Computed values

compound  case  method  remark  result
non-crystalline GeO2  electrons trapped by the film itself, avg. over sites  hybrid DFT (HSE06)  this method failed its lab check; a learned potential made the glass  transition level above valence band (-1/-2) 4.56 eV; transition level below conduction band (-1/-2) 0.67 eV; transition level above valence band (0/-2) 5.08 eV; transition level below conduction band (0/-2) 0.15 eV
non-crystalline Si21K11.4P5.7O61.9  -  r²SCAN+rVV10  a learned potential made the glass; this method failed its lab check; its conductivities tend to be low  Allen-Feldman thermal conductivity (600 K) 0.690 W/(m K)